Computed values

[HSE06] TiRh2Al8 (space group Immm): mean density of states in a window of roughly ±0.4 eV centred on EF = 0.256 states/eV per atom
[r2SCAN] Au4InSb (space group P2/c): mean density of states in a window of roughly ±0.4 eV centred on EF = 0.347 states/eV per atom
[TM] (11-20) IrB3 surface (space group P63/mmc), film 4.4 angstroms in thickness: mean density of states in a window of roughly ±0.2 eV centred on EF = 0.475 states/eV per atom
[HSE06] ordered Mg0.5Zn0.5Ga2O4 (space group R3m), V_O (q = 0) defect (next to 4 Ga), 28 atoms per supercell, pure elements as reference: defect formation enthalpy ΔHf = 5.25 eV
[HSE06] Ca2PbSnO6 (space group P21/c): computed bandgap = 2.80 eV
[PBEsol] Sr3Cd4La (space group P4/mmm): mean density of states in a window of roughly ±0.4 eV centred on EF = 0.784 states/eV per atom
[r2SCAN] Hf2Nb2WC5 (space group R3m), O_i (q = 0) defect, 40 atoms per supercell, pure elements as reference (remark: doubtful): defect formation enthalpy ΔHf = 1.95 eV
[PET-OMat-S (machine-learned potential)] In2NP (space group Cm), neutral In vacancy (site 1 of 6), 36-atom cell, from the pure elements: defect formation enthalpy ΔHf = 3.20 eV